Simulation summary

crystal; symmetry; functional; remark; theoretical Eg [eV]
tetragonal NdZnSbO; P4/nmm, #129; hybrid DFT (HSE06); 4f levels left out; 0.8